Simulation summary

According to r²SCAN+rVV10, SrEuCl4 in P4/mmm has an atomic volume of 27.7 Å3/atom. According to r²SCAN+rVV10, Cs8Bi2Te in #71 has an atomic volume of 51.4 Å3/atom. According to r2SCAN, V5Mo in #12 has an atomic volume of 13.8 Å3/atom. According to r2SCAN, CaNbN2 in R-3m has an atomic volume of 12.1 Å3/atom.